{"compound": "bare monoclinic ZrO2(-111)", "system": "N atom (bonded to 3 C, and to Zr of the surface) of intact adsorbed NMe3, coverage 0.75 per nm²", "method": "PBEsol ΔSCF on r2SCAN+rVV10 geometries", "remark": "its lab check passed, but had no case like this", "EB(N 1s) (adsorbate-free surface E_vac = 0, calibrated to one experimental line) [eV]": 405.47}
{"compound": "bare InP(110)", "system": "N atom (in C2H6N; bonded to 2 C, and to In of the surface) of the adsorbed product of the step Ti(NMe2)4 → Ti(NMe2)3* + NMe2*, coverage 0.68 per nm²", "method": "r2SCAN ΔSCF on r2SCAN+rVV10 geometries", "remark": "its lab check passed, but had no case like this; the product may have lower forms", "EB(N 1s) (adsorbate-free surface E_vac = 0, calibrated to one experimental line) [eV]": 401.83}
{"compound": "clean (10-10)-oriented AlN surface", "system": "N atom (in H3N2; bonded to H and N, and to Al of the surface) of the adsorbed product of the step N2H4 → NHNH2* + H* (N2H4 dissociates at a bond to H), adsorbed at an areal density of 1.08/nm²", "method": "HSE06 ΔSCF on r2SCAN+rVV10 geometries", "remark": "its lab check passed, but had no case like this; the product may have lower forms", "EB(N 1s) (adsorbate-free surface E_vac = 0, calibrated to one experimental line) [eV]": 403.59, "N 1s binding energy shift relative to the substrate peak [eV]": 2.47}
{"compound": "pristine Ru(0001)", "system": "N atom (bonded to O and Co, and to 2 Ru of the surface) of intact adsorbed Co(CO)3(NO), adsorbed at an areal density of 0.99/nm²", "method": "PBEsol ΔSCF on r2SCAN+rVV10 geometries", "remark": "its lab check passed, but had no case like this; partly dissociated, with a bond stretched by over 18%", "N 1s BE (vs. EF, one-point calibration to experiment) [eV]": 399.19}